Formula, Space group, Functional, Theoretical density [g/cm3], Formation energy ΔEcp relative to the most competing phases [meV atom⁻¹], Cohesion energy [eV per atom], Electronic DOS g(EF) [per eV per atom]
TcRh3, R-3m, r2SCAN, 12.20, 58, 5.73, 1.09